With r2SCAN, we obtain for tetragonal Y2CoAl4Ge2 (I4/mmm) a volume of 18.3 Å³ per atom.

Calculations on hexagonal NbCrGe (P-62m) with r2SCAN yield a net magnetic moment of 0.79 μB per atom.